First-principles data

Formula & Symmetry & System & Theory & Result \\
\hline
Co$_{2}$MnV & Fm$\bar{3}$m & - & DFT (r2SCAN) & formation energy -0.21 eV per atom \\
HgTi & P4/mmm & - & DFT (r2SCAN) & net magnetic moment 0.00 μB per atom \\
Br$_{8}$Cl$_{2}$N$_{3}$P$_{3}$ & Cm & - & r2SCAN+D4 & calculated least direct gap 2.84 eV \\
F$_{4}$IrLi & I$\bar{4}$2m & - & r2SCAN+U & volume 11.4 Å³ per atom \\
CuO$_{3}$Sc & R$\bar{3}$ & - & DFT (r2SCAN) & net magnetic moment 0.00 μB per atom \\
Na3TlCeO5 & P-1 & no spin & DFT (r2SCAN) & formation energy -2.06 eV per atom \\
Na3PO4 & P-43n & - & hybrid DFT (HSE06) & calculated least direct gap 5.68 eV \\
CuNiS$_{6}$ & P2$_{1}$2$_{1}$2 & - & r2SCAN+rVV10 & formation energy -0.19 eV per atom \\